Simulation summary

As₄Y₃Zr in Cmmm, orthorhombic by r2SCAN meta-GGA (remark: metallic, and in good metals electrons carry most of the heat) → Pugh's ratio B/G 1.46, longitudinal sound velocity vL 5.50 km s⁻¹, vt 3.29 km s⁻¹, vm 3.64 km s⁻¹, θD 379 K, κph,min 0.82 W/(m K)
CaRuO₃ (calcium ruthenium trioxide) in R3̄c, rhombohedral by r2SCAN meta-GGA → volume-normalized absorption cross section of a small nanosphere in water (400–700 nm) 8.3 μm²/μm³, volume-normalized absorption cross section of a small nanosphere in water (700–1350 nm) 18 μm²/μm³
cubic double perovskite O₆ScSr₂Ta by r2SCAN meta-GGA → V/N 13.2 Å³/atom
Fe₃Hf₂Ti in P4/mmm, tetragonal by r2SCAN meta-GGA → G 88.8 GPa, E 223 GPa, Poisson's coefficient ν 0.26, crystallographic density Dx 10.9 g cm⁻³, modulus of hydrostatic compression 151 GPa, universal anisotropy index A^U 0.24